Simulation summary

Formula & Space group & Functional & Compression modulus [GPa] \\
\hline
ScAl$_3$O$_6$ & R3 & PBEsol & 219 \\
Li$_3$NbS$_4$ & P$\bar{4}$3m & PET-OMAD-S (machine-learned potential) & 11 \\
ScInO3 & R3c & LDA & 185 \\
ScTaC$_2$ & R$\bar{3}$m & PBEsol & 246 \\
ordered Y$_3$Ta$_{0.5}$Nb$_{0.5}$O$_7$ & C2/m & MACE-MPA-0 (machine-learned potential) & 158 \\
Hf4Zr2C5N & Pm & PET-OMat-S (machine-learned potential) & 233 \\
SnSiO4 & Cmmm & MACE-MPA-0 (machine-learned potential) & 227 \\
Ga$_2$AlPAs$_2$ & Imm2 & PET-OMAD-S (machine-learned potential) & 70 \\